Simulation summary

| crystal | symmetry | theory | result |
|---|---|---|---|
| Ca3Co(CN)3 | P63/m | HSE06 | calculated direct band gap 2.01 eV; calculated band gap including spin-orbit coupling 1.68 eV |
| La4Bi2AsP | P2/m | r²SCAN+rVV10 | real part of the dielectric function at 633 nm 7.6; absorptive part ε2 of the complex permittivity for 633 nm light 7.4 |